Calculated properties

With LDA, we obtain for the (11-20) surface of MoN [P63/mmc] (7.0 Å film) a mean nearest-neighbour distance of 2.074 Å, a distance between the top and bottom atomic planes of the slab of 5.500 Å and a minimum distance between any two atoms of 2.018 Å.
Calculations on the (010) surface of Al4PAs2Sb [Cm] (8.1 Å film) with PBEsol yield a mean nearest-neighbour distance of 2.425 Å, a distance between the top and bottom atomic planes of the slab of 7.150 Å and a minimum distance between any two atoms of 2.334 Å.
With r2SCAN, we obtain for a (100) film of OsSb2 (about 9 Å thick, with As for the outermost Sb) a density of electronic states g(E) within roughly 0.2 eV on either side of the Fermi level of 0.480 states/eV per atom.
Calculations on Nb substituting for Ti (site 2 of 2) in HfZrTi2O8 [P2] (1 in 4) with r2SCAN yield a cell length a of 4.788 Å, a b of 5.665 Å, a unit-cell edge length c of 5.074 Å, a doped-site bond distance d_avg, averaged over the 4 nearest neighbours of 1.976 Å and a relative change in volume per atom of 1.450 %.
Calculations on TiTaGe2Si2 [F222] with PET-OMAD-S (machine-learned potential) yield a volume of 14.9 Å^3/atom.
With PBE, we obtain for the (001) face of InBi (indium monobismuthide) [P4/nmm, #129] (slab thickness = 19.5 Å) a computed electronic band gap of 0.00 eV.
With rVV10, we obtain for a 2D slab of ordered GeS0.5Se0.5 [P21/m, #11] (thickness of 2 layers) a cleavage energy E_cl of 0.56 J m-2.
Calculations on a substitutional nitrogen impurity at the carbon site (next to 6 Hf) in HfNbAlC [P-3m1, #164] (1 of 8 replaced) with r2SCAN+SOC yield a density of electronic states g(E) within roughly 0.4 eV on either side of the Fermi level of 0.322 states/eV per atom.
Calculations on SnSi5 [I-4m2, #119] with rSCAN (remark: doubtful: it includes the strain energy of another functional's geometry) yield an E_form of 0.11 eV per atom.
With PBE, we obtain for a 2D slab of ordered BiSbSe1.5Te1.5 a cell length a of 4.245 Å, a b of 7.324 Å and a separation of the outermost nuclei along the surface normal of 7.666 Å.
Calculations on a neutral arsenic monovacancy (site 1 of 3) in ordered GaAs0.75Sb0.25 [R3m, #160] (supercell of 32 atoms) with PBE yield a mean outward NN displacement Δr around the defect of -0.381 Å and a maximum atomic displacement in the host lattice of 1.370 Å.
Calculations on Na3BN2 [P21/c] with PBE+D3(BJ) yield a computed maximum bandgap in the neighbourhood of the Fermi energy of 1.640 eV and a computed gap between the highest occupied and lowest unoccupied levels of 1.640 eV.